At the ωB97X-D3(BJ) level, the transition state of the gas-phase ligand exchange Sb(N(CH3)2)3 + SiH2Cl2 → Sb(N(CH3)2)2Cl + SiH2ClN(CH3)2 (along the singlet reaction coordinate) shows a d(Sb–N) of the breaking bond of 2.22 Å, a Sb–N Mayer BO (bond being broken) of 0.55, a d(Si–Cl) of the breaking bond of 2.32 Å, a Si–Cl Mayer BO (bond being broken) of 0.72, a length of the developing antimony–chlorine bond of 2.88 Å and a Mayer bond order of the forming Sb-Cl bond of 0.27.